Computed values

Sc at the Σ19 (116)[1-10] symmetric tilt grain boundary in bcc Mo, most stable site, one solute atom per 0.61 nm² by r2SCAN => nearest Mo neighbor distance of the Sc solute 2.73 Å, Bader charge on the Sc solute atom 1.54 e, Voronoi volume VV of solute Sc 20.8 Å3